crystal & functional & work of separation [J/m^2] & shortest interatomic distance across the interface [Å] & interfacial dipole [eV] \\
\hline
MgO(100) covered by orthorhombic SrZrO$_3$(010) & r2SCAN+rVV10 & 1.99 & 2.10 & 0.0601 \\